Calculated properties

Task: estimate the r2SCAN meta-GGA result for MgPd3 (#139).
Answer: density ρ 9.36 g/cc, energy relative to competing phases 9 meV per atom, cohesive energy per atom 3.96 eV/atom and density of states at the Fermi energy 0.49 per eV per atom

Task: estimate the r2SCAN+rVV10 result for La2ZrO5 (#62).
Answer: density ρ 6.00 g/cc, energy relative to competing phases 27 meV per atom and cohesive energy per atom 7.38 eV/atom